Calculated properties

| compound | space group | system | functional | average DOS within approximately ±0.2 eV of the Fermi level [states/eV per atom] | avg. Fermi velocity vF [10⁵ m/s] |
|---|---|---|---|---|---|
| cubic Li2PtSb | F-43m | - | r²SCAN | 0.292 | 8.543 |
| ZrTe2 | R-3m | at 4.5 GPa | HSEsol | 0.220 | 6.404 |